Simulation summary

Ti2V2C3 (space group C2/m), (001) surface, 9.9 Å film; GGA-PBEsol (remark: doubtful: the cells may be in different spin or electronic states, so their differences needn't come from the stated change); density of electronic states g(E) within roughly 0.2 eV on either side of the Fermi level: 0.509 states/eV per atom
(100) AuPb2I7 surface (space group P-1, No. 2), thickness t = 12.9 Å; r²SCAN; specific surface energy: 0.10 J/m²
NiGeP3 (space group Cc, No. 9), neutral vacant Ni site, calculated in a cell of 30 atoms; HSE; density of electronic states g(E) within roughly 0.4 eV on either side of the Fermi level: 0.220 states/eV per atom
Sn2CdPbSe2S2 (space group C2/m, No. 12); GGA-PBEsol (remark: doubtful: the gap is so narrow that the bands may be inverted); directionally averaged hole effective mass (harmonic mean): 0.230 m₀
SnCsSb (space group P63mc, No. 186); HSE; E_form: -0.38 eV per atom
PtRu (space group P4/nmm, No. 129); HSE; calculated Eg: 0.00 eV
(11-20) SnPbK2As2 surface (space group P3m1, No. 156), thickness t = 4.2 Å; HISS+SOC; calculated minimum direct band gap: 1.500 eV
Pd5Ni2 (space group I4/mmm), (100) surface, 4.0 Å film; GGA-PBEsol; mean nearest-neighbour distance: 2.488 Å; distance between the top and bottom atomic planes of the slab: 2.819 Å; shortest interatomic distance: 2.300 Å